Simulation summary

## Gd2SnS2I4 (#12)
r²SCAN+rVV10 results
average volume per atom: 34 Å3/atom

## intermetallic RhIrAl2 (#225)
DFT-r2SCAN results
average volume per atom: 13 Å3/atom

## AgScS2 (silver scandium sulfide) (#62)
DFT-r2SCAN results
average volume per atom: 20 Å3/atom

## intermetallic Ni2Zn2Al (#139)
BEEF-vdW results
average volume per atom: 13 Å3/atom

## intermetallic MgPd2Sn2 (#59)
DFT-r2SCAN results
average volume per atom: 20 Å3/atom

## La12Sn4C3 (lanthanum tin carbide) (#229)
DFT-r2SCAN results
average volume per atom: 30 Å3/atom

## KBaTiTaO6 (#160)
DFT-r2SCAN results
average volume per atom: 13 Å3/atom

## Y3Tl4Ge (yttrium thallium germanide) (#140)
DFT-r2SCAN results
average volume per atom: 26 Å3/atom

## monoclinic Cu2GeS3 (#9)
DFT-HSE06 results
average volume per atom: 19 Å3/atom

## VRu3C (vanadium ruthenium carbide) (#221)
DFT-r2SCAN results
average volume per atom: 13 Å3/atom

## Ca2Si (calcium silicide) (#164)
HSE06+D3 results
average volume per atom: 27 Å3/atom

## Ca2MnH6 (Fm-3m)
DFT-r2SCAN results
average volume per atom: 10 Å3/atom